Computed values

[PBEsol] Tl3AsS3 [R3m, No. 160], substitutional Se on the As site (SeAs), 1 out of 4: length of lattice vector a = 9.421 Å, unit-cell edge length c = 6.936 Å, average distance from the dopant site to its 3 nearest neighbors = 2.265 Å, volumetric strain based on volume per atom = -0.706 %
[PBE] GeSSe, substitutional Ga on the Ge site (GaGe) (next to 2 S and 4 Se) in a sheet, 1 out of 16: length of lattice vector a = 3.511 Å, cell length b = 6.144 Å, thickness t measured between outermost atomic centres = 3.145 Å, average distance from the dopant site to its 6 nearest neighbors = 2.556 Å, areal strain based on area per atom = -0.386 %
[PBEsol] CuAu3 [Cmmm, No. 65]: length of lattice vector a = 5.716 Å, cell length b = 11.31 Å, unit-cell edge length c = 3.956 Å
[PBEsol] Y2NP [R-3m, No. 166], substitutional Ba on the Y site (BaY), 1 out of 14: length of lattice vector a = 3.692 Å, unit-cell edge length c = 18.75 Å, average distance from the dopant site to its 6 nearest neighbors = 2.848 Å, volumetric strain based on volume per atom = 3.519 %